DFT results

With r2SCAN0, we obtain for lutetium yttrium chloride (LuYCl6) (R-3) a calculated energy band gap of 7.15 eV.
With HSE06, we obtain for strontium lutetium tantalum oxide (Sr2LuTaO6) (R-3) an E_form of -3.28 eV/atom.
Calculations on Nb6InSn (Pm-3) with PBE yield an atomic volume of 18.8 Å³ per atom.
Calculations on erbium palladium phosphide (Er3Pd7P4) (C2/m) with r2SCAN yield a K0 of 148 GPa.
With r2SCAN+U, we obtain for thallium cobalt fluoride (TlCoF6) (P-1) a ρ_calc of 5.80 g/cm3 and an E_compound − E_competing phases of 22 meV per atom.
With r2SCAN+rVV10, we obtain for CaNi(OH)6 (R3) an E_form of -1.37 eV/atom.
Calculations on rubidium molybdenum fluoride (Rb2MoF6) (I4/mmm) with r2SCAN+U yield an atomic volume of 18.1 Å³ per atom.
With PBE, we obtain for scandium lead boride (Sc3PbB) (Pm-3m) a net spin moment of 0.00 Bohr magnetons per atom.
Calculations on Cs2Rb2SeS3 (Pmm2) with r2SCAN yield an E_form of -1.10 eV/atom.
With r2SCAN, we obtain for sodium barium scandium oxide (NaBa2ScO4) (P4/mmm) an E_form of -2.79 eV/atom.
With r2SCAN, we obtain for sodium cadmium selenide (Na2CdSe2) (P3m1) a ρ_calc of 4.18 g/cm3, an E_compound − E_competing phases of 32 meV per atom and a crystal binding energy relative to isolated atoms of 2.71 eV/atom.
With r2SCAN, we obtain for Mn3Ni3GeAs2 (P3m1) a net spin moment of 1.25 Bohr magnetons per atom.